Simulation summary

Calculations on V2CuGa (Pmmm, #47) with GGA-PBEsol yield a formation energy of -0.11 eV/atom.

With DFT-LDA, we obtain for RhNiSb (P4/nmm, #129) (remark: doubtful: it includes the strain energy of another functional's geometry) a formation energy of -0.18 eV/atom.

Calculations on In2SnGeTe4 (P2/m, #10) with MACE-MPA-0 (machine-learned potential) yield a formation energy of -0.26 eV/atom.

Calculations on MgAu4Sn (F-43m, #216) with r²SCAN+rVV10 yield a formation energy of -0.10 eV/atom.

With MS-B86bl, we obtain for LiKSO4 (I-4, #82) a formation energy of -1.83 eV/atom.

With OFR2, we obtain for TaRh (Pnma, #62) (remark: doubtful: it includes the strain energy of another functional's geometry) a formation energy of -0.43 eV/atom.

Calculations on ordered MgAl2.5In0.5 (C222, #21) with PET-OMat-S (machine-learned potential) yield a formation energy of 0.04 eV/atom.

With r²SCAN+rVV10, we obtain for SnZr2S2Se4 (C2, #5) a formation energy of -1.22 eV/atom.

With r²SCAN, we obtain for Zn4SSe2Te (Pmm2, #25) a formation energy of -0.78 eV/atom.

Calculations on LiScTe2 (P-3m1, #164) with GGA-PBEsol yield a formation energy of -1.21 eV/atom.

With TM, we obtain for SnPbSeTe (P4/nmm, #129) (remark: doubtful: it includes the strain energy of another functional's geometry) a formation energy of -0.42 eV/atom.

Calculations on K2EuCdBiSb (I212121) with SevenNet-l3i5 (machine-learned potential) yield a formation energy of -0.61 eV/atom.

With r²SCAN, we obtain for HfVTi2N4 (Pmmm, #47) a formation energy of -1.72 eV/atom.

Calculations on In4Al3Sb3As4 (R3m) with GGA-PBEsol yield a formation energy of -0.17 eV/atom.

Calculations on Sn2Sb2Te3Se2 (Cm, #8) with r²SCAN yield a formation energy of -0.19 eV/atom.

Calculations on ordered Ge0.75Si0.25 (Pmma, #51) with SOGGA11 yield a formation energy of 0.02 eV/atom.

Calculations on MoPt2Zn (P4/mmm, #123) with GGA-PBEsol yield a formation energy of -0.45 eV/atom.

Calculations on Ca2InO3F (P4/nmm, #129) with HSE yield a formation energy of -2.55 eV/atom.

With vdW-DF3-opt1, we obtain for Sr4Ir4TlCdSi2 (I4mm, #107) a formation energy of -0.47 eV/atom.

With GGA-PBEsol, we obtain for HfRuRh2B (P4/mmm, #123) a formation energy of -0.67 eV/atom.

Calculations on WCrSi2C4 (P3m1) with HSE yield a formation energy of 0.26 eV/atom.

Calculations on AgCuAl (Cc) with SG4 (remark: doubtful: it includes the strain energy of another functional's geometry) yield a formation energy of -0.12 eV/atom.

With GGA-PBEsol, we obtain for Sc2RuCo (P4/mmm, #123) a formation energy of -0.44 eV/atom.

Calculations on Mg3Ga (Pm-3m) with optPBE-vdW yield a formation energy of -0.08 eV/atom.